Calculated properties

PBEsol gives HgGeSb2 (I-42d) a near-Fermi-level density of states (DOS, window half-width ≈ 0.4 eV) of 0.142 states/eV per atom. r2SCAN predicts that the AuBr₅La₄ (0 1 0) surface (C2/m, no. 12) (8.1 Å thin film) has an average distance from each atom to its closest neighbor of 2.953 Å, a film thickness (nucleus to nucleus) of 6.825 Å and a shortest interatomic distance of 2.831 Å. HISS gives the LaSnZr₂ (0 0 1) surface (Cmcm, no. 63) (8.8 Å thin film) a near-Fermi-level density of states (DOS, window half-width ≈ 0.2 eV) of 1.047 states/eV per atom. PBEsol gives the In₂IrZn (112̄0) surface (P6₃/mmc, no. 194) (11.1 Å thin film) a near-Fermi-level density of states (DOS, window half-width ≈ 0.2 eV) of 0.386 states/eV per atom. mTASK gives a sheet of ZrTeSe4 (P2/m) (1 layer) a conduction band minimum below the vacuum level of 4.2 eV. HSE06 gives the Al₃GaGe₂W₃ (0 0 1) surface (C2, no. 5) (6.7 Å thin film) a work function Φ of 4.3 eV. HSE06 predicts that the (010) surface of YSc2Hf3N6 (C2/m) (4.8 Å film) (remark: doubtful: it includes the strain energy of another functional's geometry) has a γ_surf of 3.3 J m-2. HSE06 predicts that a neutral Te vacancy (next to 2 Nb and 1 Re) in NbReS2Te2 (Imm2) (36-atom cell) has a near-Fermi-level density of states (DOS, window half-width ≈ 0.4 eV) of 0.331 states/eV per atom. HSE06 gives the BNbV (0 0 1) surface (I4/mmm, no. 139) (19.5 Å thin film) (remark: doubtful: it includes the strain energy of another functional's geometry) a γ_surf of 3.3 J m-2. PBEsol predicts that the BaGaPd₂Sb (1 0 0) surface (P4/nmm, no. 129) (6.9 Å thin film) has a work function Φ of 3.5 eV. HSE06 gives a neutral native silver interstitial (Agᵢ) in AgCa₂Cl₆Li (R3, no. 146) (30-atom supercell, elemental reference states) (remark: doubtful: it includes the strain energy of another functional's geometry) a formation energy E_f of 3.1 eV. HSE06 gives InAl4PAs4 (Imm2) a calculated widest DOS gap near the Fermi level E_F of 1.964 eV and a calculated electronic gap between occupied and empty levels of 1.964 eV.